Simulation summary

aqueous cleavage of the B-O bond of B(OH)2-OSi(OH)3 (a cluster model of borosilicate glass) by H2O2 (keeping its O-O bond), microsolvated by 3 extra waters, 1 mol/L etchant, associative route / ωB97M-V/SMD//B3LYP-D4 (remark: this method missed its lab check) / gas-phase electronic part of the Gibbs energy barrier at 25 °C: 1.8 kJ/mol / continuum solvation part of the Gibbs energy barrier at 25 °C: -8.1 kJ/mol / zero-point part of the Gibbs energy barrier at 25 °C: 1.9 kJ/mol / thermal enthalpy part of the Gibbs energy barrier at 25 °C: -6.7 kJ/mol / entropic (-TΔS) part of the Gibbs energy barrier at 25 °C: 68.7 kJ/mol
the aqueous cleavage of the Ge-Si bond of Ge(SiH3)3-SiH3 (a cluster model of SiGe) by F⁻, 3 further explicit waters, etchant at 1 mol/L, direct path with no adduct / ωB97M-V/SMD//B3LYP-D4 (remark: this method missed its lab check; ωB97M-V's barriers for Ge and SiGe are far above those from measured etch rates) / gas-phase electronic part of the Gibbs energy barrier at 25 °C: 62.2 kJ/mol / continuum solvation part of the Gibbs energy barrier at 25 °C: 74.0 kJ/mol / zero-point part of the Gibbs energy barrier at 25 °C: -9.7 kJ/mol / thermal enthalpy part of the Gibbs energy barrier at 25 °C: 0.5 kJ/mol / entropic (-TΔS) part of the Gibbs energy barrier at 25 °C: 55.4 kJ/mol
reaction of the HF2⁻ anion with Si(OH)3–NHBH2 (model compound for SiBN) that cleaves the Si–N linkage in water, microsolvated by 3 extra waters, 1 mol/L etchant, associative route / ωB97M-V/SMD//B3LYP-D4 (remark: this method missed its lab check; ωB97M-V's Si-N barriers are far below those from measured etch rates) / gas-phase electronic part of the Gibbs energy barrier at 25 °C: 15.5 kJ/mol / continuum solvation part of the Gibbs energy barrier at 25 °C: -24.6 kJ/mol / zero-point part of the Gibbs energy barrier at 25 °C: 19.3 kJ/mol / thermal enthalpy part of the Gibbs energy barrier at 25 °C: -1.0 kJ/mol / entropic (-TΔS) part of the Gibbs energy barrier at 25 °C: 54.9 kJ/mol
Si-N bond breaking by H2O (aqueous, Si3N4 cluster model Si(NHSiH3)F2-NHSiH3), model with 3 extra explicit waters, reacting associatively in pure water / ωB97M-V/SMD//B3LYP-D4 (remark: this method missed its lab check; ωB97M-V's Si-N barriers are far below those from measured etch rates) / gas-phase electronic part of the Gibbs energy barrier at 25 °C: -22.5 kJ/mol / continuum solvation part of the Gibbs energy barrier at 25 °C: -10.2 kJ/mol / zero-point part of the Gibbs energy barrier at 25 °C: 14.1 kJ/mol / thermal enthalpy part of the Gibbs energy barrier at 25 °C: -4.9 kJ/mol / entropic (-TΔS) part of the Gibbs energy barrier at 25 °C: 56.8 kJ/mol
aqueous cleavage of the Ti-N bond of Ti(NH2)3-NHTi(NH2)3 (a cluster model of a nitrogen-rich nitride of Ti) by F⁻, pathway with the entering group first bound to the metal, at 1 M etchant with 3 more explicit waters / ωB97M-V/SMD//B3LYP-D4 (remark: this method missed its lab check; rough, as its top isn't a saddle; the metal has fewer neighbors than in many solids, so may react far more easily than its film; the metal may hold too few waters; ωB97M-V's barriers on metals are below measured ones; forms with a further bridge, which can be much lower, were left out) / gas-phase electronic part of the Gibbs energy barrier at 25 °C: 8.2 kJ/mol / continuum solvation part of the Gibbs energy barrier at 25 °C: 33.9 kJ/mol / zero-point part of the Gibbs energy barrier at 25 °C: -5.6 kJ/mol / thermal enthalpy part of the Gibbs energy barrier at 25 °C: -1.4 kJ/mol / entropic (-TΔS) part of the Gibbs energy barrier at 25 °C: 2.8 kJ/mol
the aqueous cleavage of the Si-O bond of Si(OH)F2-OSi(OH)3 (a cluster model of SiO2) by HF2⁻, 3 further explicit waters, etchant at 1 mol/L, associative path / ωB97M-V/SMD//B3LYP-D4 (remark: this method missed its lab check) / gas-phase electronic part of the Gibbs energy barrier at 25 °C: 80.8 kJ/mol / continuum solvation part of the Gibbs energy barrier at 25 °C: -37.0 kJ/mol / zero-point part of the Gibbs energy barrier at 25 °C: -1.3 kJ/mol / thermal enthalpy part of the Gibbs energy barrier at 25 °C: -2.2 kJ/mol / entropic (-TΔS) part of the Gibbs energy barrier at 25 °C: 5.3 kJ/mol
aqueous-phase reaction SiH2(OH)-Si(GeH3)3 + OH⁻ (Si–Si cleavage, SiGe cluster model), microsolvated by 3 extra waters, 1 mol/L etchant, associative route / ωB97M-V/SMD//B3LYP-D4 (remark: this method missed its lab check) / gas-phase electronic part of the Gibbs energy barrier at 25 °C: 29.6 kJ/mol / continuum solvation part of the Gibbs energy barrier at 25 °C: 15.8 kJ/mol / zero-point part of the Gibbs energy barrier at 25 °C: -1.2 kJ/mol / thermal enthalpy part of the Gibbs energy barrier at 25 °C: -4.0 kJ/mol / entropic (-TΔS) part of the Gibbs energy barrier at 25 °C: 10.4 kJ/mol
aqueous oxidation of the Si-H bond of Si-H on the dimer of a nine-atom cage cut from Si(100) and capped with H (a cluster model of silicon) by peracetic acid, 3 extra explicit waters, c(etchant) = 1 mol/L, oxidation in one step / ωB97M-V/SMD//B3LYP-D4 (remark: this method missed its lab check; B3LYP-D4 and ωB97M-V disagree, so the saddle may be misplaced; probably too high, as this functional overestimates saddles with a long O-O bond) / gas-phase electronic part of the Gibbs energy barrier at 25 °C: 100.9 kJ/mol / continuum solvation part of the Gibbs energy barrier at 25 °C: -4.6 kJ/mol / zero-point part of the Gibbs energy barrier at 25 °C: -7.0 kJ/mol / thermal enthalpy part of the Gibbs energy barrier at 25 °C: 4.1 kJ/mol / entropic (-TΔS) part of the Gibbs energy barrier at 25 °C: 46.8 kJ/mol
aqueous oxidation of the Ge-H bond of GeH(GeH3)2-H (a cluster model of germanium) by H2O2 with H3O⁺, extra explicit H2O: 3, etchant: 1 M and preassociated, oxidation: single-step / ωB97M-V/SMD//B3LYP-D4 (remark: this method missed its lab check; ωB97M-V's barriers for Ge and SiGe are far above those from measured etch rates) / gas-phase electronic part of the Gibbs energy barrier at 25 °C: 26.0 kJ/mol / continuum solvation part of the Gibbs energy barrier at 25 °C: 53.5 kJ/mol / zero-point part of the Gibbs energy barrier at 25 °C: -5.0 kJ/mol / thermal enthalpy part of the Gibbs energy barrier at 25 °C: 2.2 kJ/mol / entropic (-TΔS) part of the Gibbs energy barrier at 25 °C: 47.1 kJ/mol
Si-N bond breaking by H2O (NH3-assisted, aqueous, Si3N4 cluster model Si(NH2)3-N(SiH3)2), microsolvated by 3 extra waters, 1 mol/L etchant, associative route / ωB97M-V/SMD//B3LYP-D4 (remark: this method missed its lab check; ωB97M-V's Si-N barriers are far below those from measured etch rates) / gas-phase electronic part of the Gibbs energy barrier at 25 °C: 35.1 kJ/mol / continuum solvation part of the Gibbs energy barrier at 25 °C: -40.9 kJ/mol / zero-point part of the Gibbs energy barrier at 25 °C: 15.5 kJ/mol / thermal enthalpy part of the Gibbs energy barrier at 25 °C: -10.1 kJ/mol / entropic (-TΔS) part of the Gibbs energy barrier at 25 °C: 76.0 kJ/mol
aqueous cleavage of the Al-O bond of [Al(OH)3-OSi(OH)3]⁻ (a cluster model of a silicate of Al) by H2O2 (keeping its O-O bond), pathway with the entering group first bound to the metal, at 1 M etchant with 3 more explicit waters / ωB97M-V/SMD//B3LYP-D4 (remark: this method missed its lab check; the metal has fewer neighbors than in many solids, so may react far more easily than its film; the metal may hold too few waters; ωB97M-V's barriers on metals are below measured ones; forms with a further bridge, which can be much lower, were left out) / gas-phase electronic part of the Gibbs energy barrier at 25 °C: 133.1 kJ/mol / continuum solvation part of the Gibbs energy barrier at 25 °C: -58.1 kJ/mol / zero-point part of the Gibbs energy barrier at 25 °C: -10.1 kJ/mol / thermal enthalpy part of the Gibbs energy barrier at 25 °C: -6.8 kJ/mol / entropic (-TΔS) part of the Gibbs energy barrier at 25 °C: 15.1 kJ/mol
aqueous Si-Si cleavage reaction between HCl and the SiH(SiH3)2-SiH3 cluster model of silicon, adduct-free direct pathway, 1 M etchant as a preformed complex, 3 added explicit waters / ωB97M-V/SMD//B3LYP-D4 (remark: this method missed its lab check) / gas-phase electronic part of the Gibbs energy barrier at 25 °C: 92.3 kJ/mol / continuum solvation part of the Gibbs energy barrier at 25 °C: 11.0 kJ/mol / zero-point part of the Gibbs energy barrier at 25 °C: -8.8 kJ/mol / thermal enthalpy part of the Gibbs energy barrier at 25 °C: 6.8 kJ/mol / entropic (-TΔS) part of the Gibbs energy barrier at 25 °C: 37.4 kJ/mol
Si–F bond-breaking reaction of Si(OH)3-F with NH3 in water, microsolvated by 3 extra waters, 1 mol/L etchant, associative route / ωB97M-V/SMD//B3LYP-D4 (remark: this method missed its lab check) / gas-phase electronic part of the Gibbs energy barrier at 25 °C: -6.0 kJ/mol / continuum solvation part of the Gibbs energy barrier at 25 °C: 1.1 kJ/mol / zero-point part of the Gibbs energy barrier at 25 °C: 19.1 kJ/mol / thermal enthalpy part of the Gibbs energy barrier at 25 °C: -6.8 kJ/mol / entropic (-TΔS) part of the Gibbs energy barrier at 25 °C: 64.0 kJ/mol
aqueous cleavage of the Si-Si bond of Si(OH)-Si across the dimer of a nine-atom cage cut from Si(100) and capped with H (a cluster model of silicon) by F⁻, microsolvated by 3 extra waters, 1 mol/L etchant, associative route / ωB97M-V/SMD//B3LYP-D4 (remark: this method missed its lab check) / gas-phase electronic part of the Gibbs energy barrier at 25 °C: -30.2 kJ/mol / continuum solvation part of the Gibbs energy barrier at 25 °C: 38.8 kJ/mol / zero-point part of the Gibbs energy barrier at 25 °C: 6.8 kJ/mol / thermal enthalpy part of the Gibbs energy barrier at 25 °C: -1.4 kJ/mol / entropic (-TΔS) part of the Gibbs energy barrier at 25 °C: 58.9 kJ/mol
wet-chemical oxidation of the Ge-Ge bond in a Ge(GeH3)2(OH)-GeH3 cluster representing germanium by aqueous PAA (peracetic acid), 3 extra explicit waters, c(etchant) = 1 mol/L, oxidation in one step / ωB97M-V/SMD//B3LYP-D4 (remark: this method missed its lab check; B3LYP-D4 and ωB97M-V disagree, so the saddle may be misplaced; probably too high, as this functional overestimates saddles with a long O-O bond; ωB97M-V's barriers for Ge and SiGe are far above those from measured etch rates) / gas-phase electronic part of the Gibbs energy barrier at 25 °C: 62.6 kJ/mol / continuum solvation part of the Gibbs energy barrier at 25 °C: 11.2 kJ/mol / zero-point part of the Gibbs energy barrier at 25 °C: 1.8 kJ/mol / thermal enthalpy part of the Gibbs energy barrier at 25 °C: 0.8 kJ/mol / entropic (-TΔS) part of the Gibbs energy barrier at 25 °C: 55.7 kJ/mol
aqueous Si-Si cleavage reaction between HF and the SiH2(SiH3)-SiH3 cluster model of silicon, microsolvated by 3 additional H2O, c(etchant) = 1 mol/L, direct path without an adduct / ωB97M-V/SMD//B3LYP-D4 (remark: this method missed its lab check) / gas-phase electronic part of the Gibbs energy barrier at 25 °C: 114.1 kJ/mol / continuum solvation part of the Gibbs energy barrier at 25 °C: -45.8 kJ/mol / zero-point part of the Gibbs energy barrier at 25 °C: -7.1 kJ/mol / thermal enthalpy part of the Gibbs energy barrier at 25 °C: 4.3 kJ/mol / entropic (-TΔS) part of the Gibbs energy barrier at 25 °C: 38.3 kJ/mol